RbAlBr5Cl [P1]; r2SCAN meta-GGA; mean electronic relative permittivity 2.733; long-wavelength refractive index (mean over directions) 1.653
AlBiO4 [Cmmm]; DFT (PBEsol); formation energy -1.78 eV/atom
Y2Co2In [Immm]; DFT (PBEsol); magnetic moment 0.08 μB/atom
ordered Sc0.25In0.25Al0.5N [R-3m], P = 10 GPa; r2SCAN meta-GGA (remark: doubtful: the k-mesh, or the interpolation on it, may be too coarse); mean lattice thermal conductivity at 300 K 18.39 W/(m K); lattice thermal conductivity along the c axis at 300 K 13.66 W/(m K); mean lattice thermal conductivity at 300 K with a single isotope of each element 18.41 W/(m K)
MgSc2O4 [R3m]; r2SCAN meta-GGA (remark: doubtful); hole mass (harmonic mean over directions) 3.075 m_e
KLiO [F-43m]; DFT-LDA; electron effective mass 0.45 m_e
W2IrRh [Pmm2]; DFT-LDA; volume 14.3 Å³/atom
TaPd5 [Cmmm], +2.4% biaxial strain in the (010) plane, other dimensions held; r2SCAN meta-GGA; density of states within about 0.2 eV of the Fermi level 0.498 states/eV per atom; energy relative to the unstrained cell 22.13 meV/atom; mean in-plane stress, positive in tension 9.128 GPa
LaMnCoP2 [I-4m2], fixed SrMnCoP2 cell; DFT (PBEsol); density of states within about 0.2 eV of the Fermi level 0.774 states/eV per atom
MgGa2Ge [P4/mmm]; r2SCAN meta-GGA (remark: doubtful: it relaxed to a cell whose proportions differ from the given one's by over 8%); density of states within about 0.2 eV of the Fermi level 0.388 states/eV per atom; mean Fermi velocity 10.44 10⁵ m/s; shear modulus (Hill average) 12.37 GPa; Young's modulus (Hill average) 34.74 GPa; elastic constant C11 98.70 GPa; elastic constant C12 47.49 GPa
Ta2Nb2AsN3 [Pmm2], (001) biaxial strain, ε = +1.6%; DFT (PBEsol); energy relative to the unstrained cell 10.82 meV/atom; mean in-plane stress, positive in tension 8.739 GPa
Co2RuAl2 [C2/m]; PBEsol+SOC; magnetic moment 0.50 μB/atom
Ti2V3Ni [R-3m]; DFT (PBEsol); lowest optical phonon at the zone centre (negative if imaginary) 154.1 cm⁻¹
Zr3PtCu2Zn3 [P-62m]; DFT (PBEsol) (remark: without LO-TO splitting); highest zone-center phonon 222 cm-1
Zr3Te2S2Se2 [Cm]; r2SCAN+rVV10; volume 26.8 Å³/atom
Re6AlGe [Pm-3]; DFT (PBEsol); bulk modulus 310 GPa